According to r²SCAN+D4, tungsten sulfoselenide (P$\bar{6}$m2) has a bulk modulus B of 53 GPa. According to DFT-r2SCAN, CaPtIr2O6 (Cmmm) has a shear modulus G of 67 GPa and a modulus of elasticity of 183 GPa. At the DFT-r2SCAN level, TeSe2 (R-3) shows a mass per unit volume of 5.35 g cm⁻³, an energy relative to competing phases of 24 meV per atom and an atomisation energy per atom of 2.43 eV atom⁻¹. According to DFT-HSE06, chalcopyrite zinc silicon arsenide (I$\bar{4}$2d) has a calculated band gap of 1.79 eV. Experimentally, ZnSiAs2 (I-42d) has a band gap of 1.7 eV (chalcopyrite, 298 K).